DFT results

Crystal & Space group & Case & Method & Remark & Result \\
\hline
NaRuF6 & R-3 & -1% biaxial strain in the (0001) plane & HSE06 & doubtful: it relaxed to a cell whose proportions differ from the given one's by over 8% & lowest optical phonon frequency at Γ (imaginary shown as negative) 33.31 cm-1 \\
Ag8SF6 & R-3 & +1% biaxial strain in the (10-10) plane & r²SCAN & - & lowest optical phonon frequency at Γ (imaginary shown as negative) 26.58 cm-1 \\
TiWVC$_3$ (titanium tungsten vanadium carbide) & #156 & (10$\bar{1}$0) plane strained biaxially by +0.5% & PBEsol & - & lowest optical phonon frequency at Γ (imaginary shown as negative) 115.0 cm-1 \\
HfVGa intermetallic & #74 & - & PBEsol & - & lowest optical phonon frequency at Γ (imaginary shown as negative) 109.3 cm-1; λ$_{ep}$ 0.638; electron MFP at 300 K 2.108 nm \\
AlTiPt$_6$ intermetallic & #123 & - & EAM (force field) & - & lowest optical phonon frequency at Γ (imaginary shown as negative) 67.56 cm-1 \\
Pd$_2$AuZn$_3$ intermetallic & #123 & pressure: 2.5 GPa & HSE06 & - & lowest optical phonon frequency at Γ (imaginary shown as negative) 63.04 cm-1 \\
Co$_4$W$_2$NbZrTa$_4$ & #38 & +1.5% (001) biaxial strain, out-of-plane dimension fixed & PBEsol & - & lowest optical phonon frequency at Γ (imaginary shown as negative) 77.83 cm-1 \\
Sr$_4$PbO$_5$ (strontium lead oxide) & #79 & - & r²SCAN & - & lowest optical phonon frequency at Γ (imaginary shown as negative) 64.51 cm-1 \\